Compound	Symmetry	Theory	Formation energy from the elements [eV atom⁻¹]
rhombohedral Sn2SSe	R-3m	GGA-PBE	-0.4